{"compound": "In2Ga4Te5Se", "space_group": "Cm, #8", "method": "LDA", "mean electron mass [m_e]": 0.15}
{"compound": "SrAg2SeTe", "space_group": "P3m1, #156", "method": "PBEsol", "remark": "doubtful: the gap is so narrow that the bands may be inverted", "mean electron mass [m_e]": 0.07}
{"compound": "Mg4NiO5", "space_group": "C2/m, #12", "method": "r2SCAN+rVV10", "remark": "doubtful", "mean electron mass [m_e]": 3.10}
{"compound": "Cs2AgAuBr3Cl3", "space_group": "Fmm2, #42", "method": "r²SCAN", "mean electron mass [m_e]": 0.31}
{"compound": "Mo2SeTe3", "space_group": "C2/m, #12", "method": "vdW-DF-C09", "remark": "doubtful", "mean electron mass [m_e]": 0.55}
{"compound": "barium chromate(VI)", "space_group": "I4_1/amd, #141", "method": "r²SCAN", "mean electron mass [m_e]": 1.44}
{"compound": "Cs4Sb2O5", "space_group": "Cm", "method": "HSE06", "mean electron mass [m_e]": 1.01}
{"compound": "KNaZnSe2", "space_group": "C2/c, #15", "method": "r²SCAN", "mean electron mass [m_e]": 0.24}